First-principles data

[r2SCAN meta-GGA] low-density non-crystalline InGaZnO₄ (mass density 5.24 g/cm³), O atom (bonded to 1 In and 2 Ga; 3.80 Å from the defect) at interstitial H (charge -1; as a hydroxyl; nearest metals Ga at 2.5 Å, Ga at 2.7 Å, In at 2.7 Å, Ga at 3.3 Å and Zn at 3.3 Å) (remark: such values missed their lab check; a learned potential made the glass; metals trap two of the electrons, and in HSE06 such forms are almost never as stable as charge +1; includes a lasting rearrangement of the glass): quadrupole coupling C_Q of ¹⁷O = 4.35 MHz, field-gradient asymmetry η = 0.29
[PBEsol on rescaled r²SCAN geometries (VASP)] cubic gold (Fm3̄m), Se_Au at the (111) intrinsic stacking fault, relative to the bulk site (remark: not checked against measurements): site energy (1.2 Å from the fault's middle, in hexagonal stacking) = -0.089 eV, site energy (3.6 Å from the fault's middle, in cubic stacking) = -0.042 eV
[r2SCAN meta-GGA] low quartz (silicon dioxide), Al_Si center: unpaired electrons (charge 0) = 1, unpaired electrons (charge -1) = 0.0
[rev-vdW-DF2] dissociation of adsorbed CCHCHCHCHC into CCHCHCCHC* and H* on Si-terminated C54 TiSi₂(111) (remark: this method missed its lab check; the surface itself rearranges; the barrier may be far too high, as the path may not begin at the reactant's lowest pose): activation barrier from the adsorbed reactant = 1.20 eV
[r2SCAN meta-GGA] calcium-doped tetragonal Hf₀.₅Zr₀.₅O₂ (space group P42/nmc) with Ca on 3.12% of its cation sites and compensating vacancies on 1.56% of its O sites, fully relaxed Zr₁₆Hf₁₅CaO₆₃ supercell, one special quasi-random structure (remark: the same calculation in r2SCAN+rVV10 missed its lab check): mean static permittivity (at fixed strain) = 63.1, lowest principal static permittivity (at fixed strain) = 19.7, middle principal static permittivity (at fixed strain) = 76.2, highest principal static permittivity (at fixed strain) = 93.5
[r²SCAN+rVV10] a-HfO₂ with an OH site density of 6.7 sites/nm², reaction O-[C3H9Si]* + HfCpCl3 → O-Hf(C5H5)Cl2* + [C3H9Si]Cl (HfCpCl3 = trichloro(cyclopentadienyl)hafnium) at a full inhibitor layer of (dimethylamino)trimethylsilane (bound by SiMe3(NMe2) + H* → SiC3H9* + C2H7N; 2.5 per nm²), less one molecule per cell,, in-plane cell area 1.19 nm² (remark: one patch of a glass that a learned potential made): reacting Si-Cl distance at the transition state = 2.43 Å, reacting Hf-O distance at the transition state = 2.04 Å, reacting Si-O distance at the transition state = 2.16 Å, reacting Hf-Cl distance at the transition state = 2.58 Å
[r²SCAN+rVV10] unsupported (011̄2) slab of corundum-type α-Al₂O₃ (space group R3̄c) containing 8 cation layers, indexed with a = 4.8 Å, b = 4.8 Å, c = 13.0 Å, O adatoms in a peroxo configuration, 1 per 24 Å² cell on each face (remark: not checked against measurements): mean bond length of O bound to 3 cations (at the surface) = 1.83 Å, mean Bader charge of O bound to 3 cations (at the surface) = -1.64 e, mean bond length of O bound to 4 cations (at the surface) = 1.92 Å, mean Bader charge of O bound to 4 cations (at the surface) = -1.68 e, mean bond length of peroxide O bound to 1 cation (at the surface) = 1.83 Å, mean Bader charge of peroxide O bound to 1 cation (at the surface) = -0.65 e
[LAK on r²SCAN geometries] amorphous In-Ga-Zn oxide (In:Ga:Zn = 1:3:6), O atom (neighbours Ga at 1.78 Å (which has 3 O), Ga at 1.85 Å (4 O), Zn at 2.10 Å (5 O); 3.04 Å from the defect) at an O vacancy (charge +1; the missing O was bonded to 1 Ga and 3 Zn; nearest metals Ga at 1.8 Å, Zn at 1.9 Å, Zn at 2.1 Å, Zn at 2.6 Å and Ga at 3.1 Å) (remark: not checked against measurements; a learned potential made the glass; this form is never the stable one in HSE06): isotropic ¹⁷O hyperfine coupling = -26.4 MHz, principal ¹⁷O hyperfine value (smallest in size) = -16.9 MHz, principal ¹⁷O hyperfine value (middle in size) = -17.1 MHz, principal ¹⁷O hyperfine value (largest in size) = -45.2 MHz
[HSE06 on r²SCAN geometries] non-crystalline In–Ga–Zn oxide with [In]:[Ga]:[Zn] = 10:1:1, O atom (bonded to 3 In; 2.98 Å from the defect) at an O vacancy (charge +2; the missing O was bonded to 4 In; nearest metals In at 2.2 Å, In at 2.5 Å, In at 2.6 Å, In at 2.6 Å and In at 3.7 Å) (remark: such values missed their lab check; a learned potential made the glass; the sign means little, as η is near 1): quadrupole coupling C_Q of ¹⁷O = -7.18 MHz
[scalar-relativistic CCSD(T)] barium–lanthanum neutral-atom pair in isolation, head-on impact, CM-frame energies, lowest electronic state obtained (remark: not checked against measurements): distance of closest approach (at 1 eV) = 2.524 Å, distance of closest approach (at 3 eV) = 2.312 Å, distance of closest approach (at 10 eV) = 2.023 Å, distance of closest approach (at 30 eV) = 1.723 Å, distance of closest approach (at 100 eV) = 1.375 Å, distance of closest approach (at 300 eV) = 1.043 Å
[optB88-vdW//rev-vdW-DF2] CH₃/NiAl(110), Al/Ni-terminated surface, slab cell with a surface area of 0.94 nm² (remark: not checked against measurements; a forced packing, past saturation): mean adsorption energy per adsorbate (negative if bound) (11.7 per nm²) = -1.30 eV
[rev-vdW-DF2] CH3CHCHC(CH3)O adsorbed on Al/Rh-terminated RhAl(110): zero-point energy change on adsorption = 0.02 eV, net Bader charge on the adsorbate = -0.85 e, work function change on adsorption (one adsorbate per 1.01 nm²) = -0.60 eV, highest harmonic wavenumber of the adsorbate = 3035 cm-1
[harmonic transition-state theory on r²SCAN+rVV10//rev-vdW-DF2] the reaction cyclo[CCHCH2CHCHCHCHCH]* → CHCHCHCHCHCH2CHC* on Al-terminated θ-CuAl2(001) (remark: the same calculation in rev-vdW-DF2 missed its lab check on barriers): log10 of the forward rate constant in s⁻¹ (200 °C) = 0.6, log10 of the forward rate constant in s⁻¹ (300 °C) = 2.9, log10 of the forward rate constant in s⁻¹ (400 °C) = 4.4, log10 of the backward rate constant in s⁻¹ (300 °C) = -2.9
[rev-vdW-DF2] the reaction Si3H8* → SiH3SiHSiH3* + H* on Si-terminated tetragonal MoSi2(112) precovered with 16.9 Si per nm², 1.24 nm² cell (remark: not checked against measurements; the surface itself rearranges; the layer rearranges into a lower form than its reference; the layer has a lower arrangement that the search missed): reaction energy (each species adsorbed separately) = -1.37 eV
[transition-state theory on r²SCAN+rVV10 (no better than guessing on published processes)] bare W(110) versus amorphous SiO2 with 4.1 OH per nm², initial uptake of WCl5 after the inhibitor acetic acid (100 Pa; a full layer wherever it stays), precursor at 10 Pa (remark: this method missed its lab check on sticking probabilities; first steps on ideal surfaces, not a film's selectivity; one patch of a glass that a learned potential made; the limits are for a further step that takes 1 s or no time; the slab has a lower form; this approach missed its lab check on selectivity; uptake on W(110) may be too low): lower limit of log10 of the uptake rate on W(110) over that on SiO2 (250 °C) = -22.2, upper limit of log10 of the uptake rate on W(110) over that on SiO2 (250 °C) = -14.2
[DFT (PBEsol)] a 5-atom Ta cluster on Cu(111), lowest form found, unreacted with the surface (remark: the same calculation in r2SCAN+rVV10 missed its lab check): binding energy per atom against isolated adatoms (positive if bound) = 2.40 eV, energy to detach one atom as an isolated adatom = 2.90 eV, energy per atom relative to the bulk metal = 1.95 eV, binding energy per atom against free atoms (positive if bound) = 6.98 eV
[PBEsol + non-self-consistent spin-orbit coupling on rescaled r²SCAN geometries] cubic tungsten (Im3̄m), freestanding 1.35-nm-thick (110)-oriented thin film, at 300 K, for charge transport in the [11̄1̄] direction in a slab of 6 atomic planes (remark: not checked against measurements): ballistic conductance per width = 18.6 G₀/nm, ballistic conductance per cross-sectional area = 1.08 ×10¹⁵ S/m², ratio to the bulk's ballistic conductance per area = 1.24, ratio to the bulk's conductivity (at the same constant relaxation time) = 1.00
[r²SCAN+rVV10] SiCl4 adsorbed on InP(100)-(2×2), ending in P dimers with one H each, coverage 0.72 per nm², intact (remark: at best metastable, as a reacted form is lower in r2SCAN+rVV10): shortest nonbonded distance from adsorbate Cl to surface In = 3.77 Å, largest change in Si-Cl bond length on adsorption = 0.010 Å
[r²SCAN+rVV10 with PBEsol's Born charges and ε∞] 8-formula-unit SrTiO₃ perovskite supercell with 4 Y substituted for Sr and 4 Al for Ti, 1 SQS cell, unstressed, sp. gr. P1, apc ≤ bpc ≤ cpc, monodomain, 0 K, const. strain (remark: this method missed its lab check; the cell is polar, so this may be a frozen ferroelectric's response; omits the quantum motion that keeps real SrTiO3 non-polar): lowest principal static permittivity = 40.9, middle principal static permittivity = 44.6, highest principal static permittivity = 51.7
[rev-vdW-DF2] the reaction Al(CH3)* + H* → Al* + CH4* on Ru(0001) (remark: this method missed its lab check): activation barrier from the separately adsorbed reactants = 1.76 eV
[RPBE ΔSCF on r²SCAN+rVV10 geometries] clean RuAl(110), N atom (bonded to H, C and N) of intact adsorbed benzotriazole, coverage = 1.00/nm2 (remark: its lab check passed, but had no case like this): core-level N 1s binding energy (from the Fermi level, calibrated to one measured line) = 400.14 eV
[transition-state theory on rev-vdW-DF2//r²SCAN+rVV10] a-Si₃N₄ slab terminated by NH₂ (4.3 nm⁻²) and NH (4.3 nm⁻²), reaction AsH3 → AsH2* + H* (with the H going to the surface's N, opening one of the surface's Si-N bonds), at a gas pressure of 10 Pa, in a 1.16 nm² simulation cell (remark: this method missed its lab check on sticking probabilities; its edge-sharing tetrahedra may be unusually reactive; one patch of a glass that a learned potential made; the slab has a lower form): Arrhenius activation energy of the reaction from the adsorbed state (250 °C) = 1.10 eV, log10 of the rate constant of the reaction from the adsorbed state in s⁻¹ (250 °C) = 1.7, log10 of the reverse rate constant in s⁻¹ (250 °C) = 5.4, log10 of the forward rate per site in s⁻¹, ignoring the reverse reaction (250 °C) = -6.8
[PBEsol on rescaled r²SCAN geometries] cubic aluminum (Fm3̄m), free-standing wire, 0.59 nm across and running along [111],, 12 atoms per unit cell, T = 300 K, transport along the wire axis (remark: not checked against measurements; partly reconstructed from the ideal cut): ballistic conductance (Fermi level shifted by -0.2 eV) = 0.969 G₀, ballistic conductance (Fermi level shifted by -0.1 eV) = 0.0931 G₀, ballistic conductance (Fermi level shifted by +0.1 eV) = 0.172 G₀, ballistic conductance (Fermi level shifted by +0.2 eV) = 1.75 G₀
[HSE06 on r²SCAN geometries] non-crystalline In–Ga–Zn oxide with [In]:[Ga]:[Zn] = 5:1:6, In atom (bonded to 5 O; 3.00 Å from the defect) at interstitial H (charge +1; as a hydroxyl; nearest metals Zn at 2.5 Å, Zn at 2.6 Å, In at 2.7 Å, In at 3.0 Å and Zn at 3.3 Å) (remark: such values missed their lab check, which had only other elements; a learned potential made the glass): quadrupole coupling C_Q of ¹¹⁵In = 382 MHz
[B2GP-PLYP-D3(BJ)//ωB97X-D3(BJ)] gaseous InOI, name: iodooxoindium (remark: not checked against measurements): vertical ionization energy = 9.38 eV, adiabatic ionization energy (the cation is rearranged) = 7.94 eV, adiabatic electron affinity = 1.74 eV
[ωB97M-V//ωB97X-D3(BJ)] process e⁻ + Hf(NH₂)₃ → Hf(NH₂)₂⁻ + NH₂ (DEA, gas phase) (remark: not checked against measurements): thermochemical threshold energy at 0 K = 4.21 eV
[r2SCAN meta-GGA] 3C-silicon carbide, Ga_C center, defect charge +2, spin magnetic moment 3 μB: distance from Ga to Si (the 4 nearest Si) = 2.24 Å, stretching force constant between Ga and Si (the 4 nearest Si) = 10.9 eV/Å²
[rev-vdW-DF2] surface dissociation step CH₃CH(CH₃)NCH₂* + * → CH₃CH(CH₃)NCH* + H* on Al/Co-terminated CoAl(110) (remark: not checked against measurements): reaction energy (each species adsorbed separately) = -0.55 eV
[scalar-relativistic PBE0] indium–bismuth neutral-atom pair in isolation, lowest state found, E(AB) − E(A) − E(B) (remark: not checked against measurements): interaction energy (0.9 Å apart) = 560.9 eV, interaction energy (1 Å apart) = 356.9 eV, interaction energy (1.1 Å apart) = 227.8 eV
[RPBE//rev-vdW-DF2] splitting of Ta(CH₂)(CH₃)₂Cl₂* into Ta(CH₃)₂Cl₂* and CH₂* on the Al₃Ta(110) surface with aluminum as the outermost layer: activation barrier from the adsorbed reactant = 0.47 eV
[r2SCAN meta-GGA] monoclinic ordered Hf₀.₅Zr₀.₅O₂ (Pc), La_Zr center, ferroelectric orthorhombic phase with alternating (001) planes of Hf and Zr, q = -1 (remark: such values missed their lab check): initial-state O 1s binding-energy shift from the perfect crystal (one atom 3.0 Å from the defect's centre) = -0.01 eV, initial-state O 1s binding-energy shift from the perfect crystal (one atom 3.5 Å from the defect's centre) = -0.10 eV, initial-state O 1s binding-energy shift from the perfect crystal (one atom 3.6 Å from the defect's centre) = -0.12 eV, initial-state O 1s binding-energy shift from the perfect crystal (one atom 4.6 Å from the defect's centre) = -0.30 eV
[ωB97M-V/SMD//B3LYP-D4] first transition state in the aqueous cleavage of the Si-Si bond of SiF-Si under the dimer of a nine-atom cage cut from Si(100) and capped with H (a cluster model of silicon) by HF, 3 further explicit waters, etchant at 1 mol/L, associative path; at this point: Si-F forms and H transfer: Si-Si Wiberg bond order (bond to the leaving group) = 0.94, intrinsic atomic orbital charge on the central Si = 0.71 e, intrinsic atomic orbital charge on the leaving Si = 0.21 e, Si-F Wiberg bond order (forming bond) = 0.21